First-principles data

CdS (cadmium sulphide) (P6₃mc), substitutional B on the Cd site (site 1 of 4), 4.17% B doping by PBE → lattice parameter a 4.168 Å, length of lattice vector c 27.05 Å, mean dopant-site bond length (CN = 4) 1.999 Å, change in average atomic volume -2.271 %